Computed values

Formula  System  Theory  Remark  Result
cubic Sc₂O₃  Ni_{Sc} center, site 8a, first shell 6 × O at 2.12 Å on average, μ_i = μ_i(elemental)  r2SCAN with HSE06 band edges  not checked against measurements  formation energy with Fermi level in mid gap 6.94 eV; most stable charge with Fermi level in mid gap -1 e
gaseous CF3CH2CHF2  name: 1,1,1,3,3-pentafluoropropane  G0W0@ωB97X-D3(BJ)//ωB97X-D3(BJ)  -  binding energy of occupied level 7 (counted from the highest, with levels of like energy grouped) 16.6 eV; binding energy of occupied level 8 (counted from the highest, with levels of like energy grouped) 17.3 eV; binding energy of occupied level 9 (counted from the highest, with levels of like energy grouped) 18.0 eV; binding energy of occupied level 10 (counted from the highest, with levels of like energy grouped) 19.1 eV; binding energy of occupied level 11 (counted from the highest, with levels of like energy grouped) 19.5 eV